Calculated properties

KLaGeS4 (P21), neutral Ge-on-S antisite (site 4 of 4), 28-atom cell, from the pure elements by LAK (remark: doubtful: it includes the strain energy of another functional's geometry) → formation enthalpy 4.21 eV
Cs3RbGe2Cl6Br2 (Amm2) by PET-OMAD-S (machine-learned potential) → enthalpy of formation -1.53 eV per atom
MoTaO4 (#65), (100) facet, 10.4 Å thick film by HISS (remark: doubtful: it includes the strain energy of another functional's geometry) → specific surface energy 0.82 J/m2
SnCu3 (#221), (111) facet, 4.4 Å thick film by r2SCAN+SOC → E_vac − EF 4.53 eV
RhPoAt (#12), 2D sheet, 3-layer-thick film by r2SCAN+D3(BJ) → mean distance to the closest neighbouring atom 2.739 Å, thickness t measured between outermost atomic centres 15.79 Å, average interlayer distance d 6.266 Å
PbSnO3 (lead metastannate) (#161) by r²SCAN → elastic stiffness constant C44 68.88 GPa, polycrystalline Poisson's ratio ν (Hill average) 0.284, polycrystalline longitudinal sound velocity 5.017 km s⁻¹, shear sound speed (polycrystalline) 2.756 km s⁻¹, θD^el 382.4 K
PdPt2B (#63), (110) facet, 9.7 Å thick film by r²SCAN → N(E) within ~0.2 eV of EF 0.548 states/eV per atom
BiInO2 (#166) by r²SCAN → enthalpy of formation -1.36 eV per atom
Zr5Ru4Ni (P4/mmm), (110) surface, 4.5 Å film by PBEsol (remark: doubtful) → N(E) within ~0.2 eV of EF 0.668 states/eV per atom
NiCo3O8 (#166) by r2SCAN+rVV10 → N(E) within ~0.4 eV of EF 0.551 states/eV per atom, spin polarization P close to the Fermi level -79.06 %, maximum site-projected spin moment 0.731 Bohr magnetons
MnMg3N3 (#63) by HSE06 → a-axis length 7.775 Å, unit-cell parameter b 9.652 Å, c lattice constant 4.297 Å
In3Ga4P7 (R3m) by PET-OMAD-S+D3(BJ) (machine-learned potential) → shear modulus (VRH average) 35.79 GPa, Hill Young's modulus EH 92.86 GPa, elastic stiffness constant C11 129.5 GPa, elastic stiffness constant C12 50.96 GPa, elastic stiffness constant C13 44.17 GPa, elastic stiffness constant C33 149.9 GPa
MoW2Ta3 (#6) by HSEsol → N(E) within ~0.4 eV of EF 0.636 states/eV per atom
Ba2FeNbO6 (Fm-3m), neutral Fe vacancy, 40-atom cell by HISS (remark: not the ground state; doubtful: the moment doesn't fit the electron count, so bands are partly filled on this k-mesh) → calculated max. energy gap near EF 2.350 eV, calculated occupied-unoccupied gap 0.000 eV, total spin moment per cell 17 Bohr magnetons, maximum site-projected spin moment 4.207 Bohr magnetons
IrCuGeS4 (#74) by HSE06 → calculated max. energy gap near EF 1.502 eV, calculated occupied-unoccupied gap 1.502 eV
Ga2Cu2ScY (#164), Ti_Sc center, 1 of 6 replaced by HISS → N(E) within ~0.4 eV of EF 0.350 states/eV per atom
Zr2HfS4Se2 (#156), Lu_Hf center, 1 of 4 replaced by r2SCAN+D3(BJ) (remark: doubtful) → total spin moment per cell 0.332 Bohr magnetons, maximum site-projected spin moment 0.028 Bohr magnetons
CdSr2Sb2 (#36) by r2SCAN+SOC (remark: doubtful: it includes the strain energy of another functional's geometry) → enthalpy of formation -1.04 eV per atom
CuAg2AsSe4 (#82), P_As center, 1 of 5 replaced by r²SCAN → a-axis length 5.967 Å, c lattice constant 10.85 Å, ⟨dNN⟩ (dopant site, 4-fold coordination) 2.259 Å, volume change per atom -0.844 %
RuIr3 (C2/m), neutral Ru vacancy, 32-atom cell, Ir-rich by HSE06 (remark: doubtful: it includes the strain energy of another functional's geometry) → formation enthalpy 2.10 eV
Al9CuMoW (#149), Cu_Al⁰ center (site 1 of 4), 36 atoms per supercell, pure elements as reference by r²SCAN → formation enthalpy 0.68 eV
Sc3Hf3MnTeSe (P-6) by rVV10 → local orbital moment on the most magnetic species -0.015 Bohr magnetons, enthalpy of mixing ΔH_mix from the P-62m end members Sc3Hf3MnTe2 and Sc3Hf3MnSe2 4.232 meV/atom
Zn2CoTi3 (#123), (101) facet, 11.5 Å thick film by PBEsol → net magnetic moment μ 0.11 μB/atom
ordered Hg0.5Zn0.5O (#166), (10-10) facet, 3.7 Å thick film by r²SCAN → mean distance to the closest neighbouring atom 1.950 Å, extent of the slab's atomic coordinates along the surface normal 3.313 Å, shortest interatomic distance d_min 1.933 Å
Ga2CuPtCa (#119) by r²SCAN → N(E) within ~0.4 eV of EF 0.441 states/eV per atom
Na2KP (#59), (100) facet, 19.6 Å thick film by r2SCAN+rVV10 → conduction band minimum below the vacuum level 2.83 eV
Sn2Au2CuAg (#67), (010) facet, 19.9 Å thick film by vdW-DF3-opt2 → E_vac − EF 4.73 eV
Sn5Pt5Nb4 (#82), V_Pt⁰ center (8-fold site), simulation box of 28 atoms by PBEsol → calculated max. energy gap near EF 0.613 eV, calculated occupied-unoccupied gap 0.613 eV
SnPbS2 (#12), (010) facet, 4.1 Å thick film by r2SCAN+SOC → conduction band minimum below the vacuum level 3.43 eV
CaSr2BN3 (#123) by GW (G₀W₀@r2SCAN) → calculated minimum direct band gap 1.782 eV
γ-Ti3O5 (C2/c), Al substituting for O (site 1 of 3), 1 in 20 by PBEsol (remark: doubtful: the average over energy may be far from the value at the Fermi level itself, and can even change the other way) → N(E) within ~0.4 eV of EF 0.565 states/eV per atom
Eu3BaH4Cl4 (#107) by LDA+U (remark: doubtful: it includes the strain energy of another functional's geometry) → enthalpy of mixing ΔH_mix from the P4/nmm end members EuHCl and BaHCl 16.21 meV/atom